Computed values

Ba2CaTaO6 [C2/m] was studied in r2SCAN meta-GGA, where its formation energy equals -3.09 eV/atom.
Within MS-PBEl, RhPd3 [Pmmm] (remark: doubtful: it includes the strain energy of another functional's geometry) is found to have an energy relative to the Pmmn structure of -64.70 meV/atom.
CrRh2Sn [I4/mmm] was studied in PBEsol+DMFT, where its largest lasting moment of a d shell in the paramagnet equals 3.292 μB and its largest instantaneous moment of a d shell equals 3.573 μB.
Sn2BiSbSe5 [Cmc21] was studied in PET-OMat-S (machine-learned potential), where its formation energy equals -0.29 eV/atom.
LaIr2Zn2 [I4/mmm] was studied in r2SCAN meta-GGA, where its elastic constant C33 equals 182.8 GPa, its elastic constant C44 equals 21.25 GPa, its Poisson's ratio (Hill average) equals 0.390, its longitudinal speed of sound in a polycrystal equals 3.733 km/s, its transverse speed of sound in a polycrystal equals 1.586 km/s and its elastic Debye temperature equals 201.7 K.
Within r2SCAN meta-GGA, Sr2AlNbO6 [P4/mmm] (P4/mmm order with 67% unlike pairs) is found to have an energy relative to the Fm-3m order of 47.00 meV/atom.
Within HSE06+D3(BJ), Sn2V2SSe7 [P3m1] is found to have a net magnetic moment of 0.22 μB/atom.
Within DFT-LDA, C2Cl3N [Cmc21] (at a pressure of 3 GPa) is found to have a mean electron effective mass of 1.21 m_e.
Within TASK, SiSe2 (silicon diselenide) [P-3m1] is found to have a hole mass (harmonic mean over directions) of 0.385 m_e.
Within HSE06 hybrid DFT, SrB2PtO6 [R-3] is found to have a calculated smallest direct gap of 4.269 eV and a hole mass (harmonic mean over directions) of 2.173 m_e.
Within rMS-RPBEl, Mg2Zn2TeS3 [Cm] is found to have a calculated band gap of 1.91 eV.
Within DFT (PBEsol), NaWF6 [Fm-3m] (remark: doubtful: the average over energy may be far from the value at the Fermi level itself, and can even change the other way) is found to have a density of states within about 0.2 eV of the Fermi level of 1.854 states/eV per atom.